crystal, space group, system, method, remark, highest phonon wavenumber at q = 0 (without LO–TO splitting) [cm⁻¹]
BaAt2, #164, -, rev-vdW-DF2, without LO-TO splitting, 95
CaLa2SiO6, R-3, -, DFT (PBEsol), without LO-TO splitting, 720
Pb4GeSe3Te2, #166, -, GFN1-xTB (tight binding), without LO-TO splitting, 183
Mg2ZnGe2O7, P-421m, -, MACE-MPA-0 (machine-learned potential), without LO-TO splitting, 792
C3H5Cl5NNb, #33, -, rVV10, without LO-TO splitting, 3060
Fe2AgGa3, #123, -, hybrid DFT (HSE06), doubtful: it relaxed to a cell whose proportions differ from the given one's by over 8%; without LO-TO splitting, 211
Mn2HfTeO8, #65, -, MACE-MPA-0 (machine-learned potential), doubtful: it relaxed to a cell whose proportions differ from the given one's by over 8%; without LO-TO splitting, 722
InAlAs2, #156, "biaxial ε_∥ = -2%, (11-20) plane", DFT (PBEsol), without LO-TO splitting, 355